Calculated properties

Ti(HCl)NCl3 adsorbed on N/Ti-terminated TiN(100) by optB88-vdW//rev-vdW-DF2 (remark: the same calculation in rev-vdW-DF2 missed its lab check; some starts fell apart, so it may be short-lived) => ΔEf [Ti(s), HCl(g), NH3(g), H2(g) reference] -7.48 eV
a-HfO2, one He atom, passing through a ring of 3 Hf and 3 O at one periodic cell's bottleneck, centred 1.62 Å from the nearest atom of the undisturbed structure, closest contact 1.94 Å between He of the gas and O of the glass by transition-state theory on r2SCAN+rVV10 (remark: not checked against measurements; a learned potential made the glass; uncertain by an order of magnitude or more; a real film may be far more permeable) => log₁₀ gas permeability in mol·m/(m²·s·Pa), that cell, dilute limit, 25 °C -51.3, log₁₀ gas permeability in mol·m/(m²·s·Pa), that cell, dilute limit, 200 °C -37.3, log₁₀ gas permeability in mol·m/(m²·s·Pa), that cell, dilute limit, 400 °C -30.2
α-aluminum(III) oxide, ruthenium at an interstitial site (Ru(i)), spin magnetic moments of 1 and 2 μB in charge states +1 and 0, respectively by DFT-r2SCAN (remark: the spin is unsure) => generalized coordinate change ΔQ, charge states +1/0 1.60 amu^½ Å, maximum displacement of any atom between the q = +1 and q = 0 geometries 0.14 angstrom
(CH3)3SiCl adsorbed on bare Mo(110), molecularly adsorbed at 0.89 per nm² by rev-vdW-DF2 (remark: at best metastable, as a reacted form is lower in r2SCAN+rVV10) => shortest adsorbate–surface Cl–Mo distance 2.65 angstrom
interstitial H in amorphous In-Ga-Zn oxide (In:Ga:Zn = 1:3:6), charge -1, with H bonded to Zn at 1.67 Å, In at 1.91 Å, and 2.54 Å from the nearest O by DFT-r2SCAN (remark: a learned potential made the glass; this method's wavenumbers just missed their lab check) => highest harmonic wavenumber of H 1520 1/cm, net atomic charge of H from Bader analysis -0.43 e
amorphous SiO2 with 4.1 OH per nm², reaction [C5H9O2]* + HfCl4 → Cl* + [C5H9O2]HfCl3 at a full inhibitor layer of pivalic acid (bound by tBuCOOH + OH* → C5H9O2* + H2O; 2.8 per nm²), less one molecule per cell,, 1.45 nm² cell, gas at 10 Pa by transition-state theory on rev-vdW-DF2//r2SCAN+rVV10 (remark: not checked against measurements; one patch of a glass that a learned potential made; the slab has a lower form; with estimated vibrations) => log10 of the net turnover frequency in s⁻¹ at 150 °C, neglecting competing reactions -6.7, log10 of the net turnover frequency in s⁻¹ at 250 °C, neglecting competing reactions -5.5, log10 of the net turnover frequency in s⁻¹ at 350 °C, neglecting competing reactions -4.7
free-standing monolayer 1H-MoS2 with one Nb_Mo substitutional defect and one adsorbed Ta atom by RPBE on r2SCAN+rVV10 geometries (remark: the same calculation in r2SCAN+rVV10 missed its lab check) => transition-state energy for penetration relative to the free atom -1.62 eV, energy difference between the penetration transition state and an adatom on the pristine sheet, positive if the transition state is higher 0.69 eV
cation-terminated In0.5Ga0.5As(001) capped with Al2O3, Ga dangling bond (backed by two As and one O) (charge +1; 0.9 Å into the In0.5Ga0.5As from the interface; nearest its centre are Ga at 0.0 Å, O at 1.8 Å and As at 2.4 Å) in a stack by PBEsol on HSE06 geometries (remark: atoms' shifts narrowly missed their lab check; one small model of the interface; the alloy is an ordered stand-in) => In 3d ΔBE due to the defect (initial state, single atom, r = 3.5 Å from the defect centre) 0.28 eV, Ga 2p ΔBE due to the defect (initial state, single atom, r = 3.7 Å from the defect centre) 0.30 eV, O 1s ΔBE due to the defect (initial state, single atom, r = 3.9 Å from the defect centre) 0.22 eV, Al 2p ΔBE due to the defect (initial state, single atom, r = 4.0 Å from the defect centre) 0.16 eV, In 3d ΔBE due to the defect (initial state, single atom, r = 4.0 Å from the defect centre) 0.23 eV, defect-induced ΔEB(As 3d) (initial state, averaged over 2 atoms 4.2 Å from the defect center) 0.21 eV
gas-phase protolysis Ni(tmeda)Cl2 + HI → Ni(tmeda)ClI + HCl, tmeda: tetramethylethylenediamine by transition-state theory with Eckart tunneling on PW6B95-D3(BJ)//ωB97X-D3(BJ) (remark: the same calculation in ωB97M-V missed its lab check on rates) => log10 of the bimolecular rate constant in cm³/(molecule·s) at 100 °C (high-pressure limit) -12.6, log10 of the bimolecular rate constant in cm³/(molecule·s) at 200 °C (high-pressure limit) -12.9, log10 of the bimolecular rate constant in cm³/(molecule·s) at 300 °C (high-pressure limit) -13.1, log10 of the bimolecular rate constant in cm³/(molecule·s) at 400 °C (high-pressure limit) -13.1
solid YF3 [Pnma], etch reaction YF3(s) + CH3OH(g) → YF2(OCH3)(g) + HF(g) by RPBE//r2SCAN+rVV10 (remark: only r2SCAN+rVV10 has a lab check's verdict) => overall ΔE per removed atom 3.21 eV
H at an interstitial site near the interface between (0001)-oriented 4H-SiC and its Al2O3 overlayer, 5.2 Å into the 4H-SiC from interface 1, the Si face, (0001), of 4H-SiC against Al2O3, bonded to 1 C + 1 Si at charge +1, bonded to 4 Si at charge -1 by HISS (remark: one site in one model; the same calculation in HSE06 missed its lab check) => U_eff (q = 0) -1.53 eV
P-doped 2H-MoS2 (P63/mmc) with 2.08% of S sites substituted (7.7×10²⁰ cm⁻³), non-SOC calculation, bulk layered phase, ordered array of charge-neutral dopants, undoped lattice constants from r2SCAN+rVV10 by TASK on r2SCAN+rVV10 geometries (remark: the same calculation in HSE06 missed its lab check) => hole conductivity effective mass 0.860 m₀, bare free-carrier plasmon energy 1.11 eV
the gas-phase reaction BF2(OH) → BF2 + OH by a collision-limit estimate on ωB97M(2)//PBE0-D3(BJ) (remark: not checked against measurements) => log10 of an upper bound on the high-pressure rate constant in s⁻¹ at 200 °C -51.1, log10 of an upper bound on the high-pressure rate constant in s⁻¹ at 300 °C -39.0, log10 of an upper bound on the high-pressure rate constant in s⁻¹ at 400 °C -30.5
dissociative electron attachment to gas-phase SiFI2 yielding SiI2⁻ + F by PBE0-D3(BJ)//ωB97X-D3(BJ) (remark: not checked against measurements) => thermodynamic threshold (T = 0 K) 2.82 eV
W atom inserted into amorphous Ta4N5, atom relaxed after insertion at the largest voids, unweighted mean over sites by DFT-r2SCAN (remark: not checked against measurements; a learned potential made the glass; the glass settled further at some sites) => heat of solution relative to bulk W 1.43 eV
amorphous InGaZnO4 generated with a cooling rate of 3 K/ps, O atom (bonded to 2 In and 2 Zn; 2.46 Å from the defect) at an O vacancy holding two H (charge 0; as two H on metals; the missing O was bonded to 2 In and 1 Zn; nearest metals In at 2.0 Å, In at 2.1 Å, Zn at 2.2 Å, Ga at 2.9 Å and Zn at 3.3 Å) by LAK on r2SCAN geometries (remark: such values missed their lab check; a learned potential made the glass) => electric quadrupole coupling constant C_Q of the O-17 nucleus -3.89 MHz